DFT results

At the DFT (PBEsol) level, zirconium vanadium selenide (ZrV2Se4) (space group Cm, #8) shows an atomic volume of 19.2 Å³ per atom.
According to DFT (PBEsol), magnesium platinum silicide (Mg2Pt2Si3) (space group C2/m, #12) has an atomic volume of 15.8 Å³ per atom.